Ru$_4$IrPtNi$_2$Al$_8$ in #42
functional: DFT (r2SCAN)
volume per atom: 13 Å³ per atom